formula, symmetry, system, functional, result
La4SbS7, P-4m2, cell parameters taken from La4AsS7, r²SCAN, average distance from each atom to its closest neighbor 2.892 Å; average nearest-neighbor distance at the 8-coordinate Sb site 3.080 Å
SmAgPb, P63mc, [1-100]–[0001] shear strain: +2.25%, PBEsol, average distance from each atom to its closest neighbor 2.969 Å; shortest Pb–neighbor distance in the first coordination shell 2.849 Å; longest Pb–X distance (X = first-shell neighbor) 3.512 Å
TiSi2O6, C2, "+3.6% [010] uniaxial strain, lateral dimensions fixed", r²SCAN, average distance from each atom to its closest neighbor 1.641 Å; shortest O–neighbor distance in the first coordination shell 1.618 Å; longest O–X distance (X = first-shell neighbor) 1.810 Å
Pd4Ge, P4/nbm, cell parameters taken from Au4Ge, r²SCAN, average distance from each atom to its closest neighbor 2.564 Å; average nearest-neighbor distance at the 10-coordinate Pd site 2.945 Å